Simulation summary

DFT (r2SCAN) run on Ir2 Mg1 Si2 Zn3 (P3m1, no. 156) finished: average atomic basin volume of magnesium from Bader analysis = 5.4 Å3, average atomic basin volume of iridium from Bader analysis = 25.4 Å3, average atomic basin volume of zinc from Bader analysis = 13.3 Å3, average atomic basin volume of silicon from Bader analysis = 12.3 Å3
DFT (r2SCAN) run on Au3 La4 Ru1 (Pm, no. 6) finished: V_zz at the Ru nucleus = -7.76 ×10²¹ V/m², EFG asymmetry (Ru) = 0.64, magnitude of C_Q(Ru) = 86.3 MHz, highest pure quadrupole resonance frequency of ruthenium = 24.2 MHz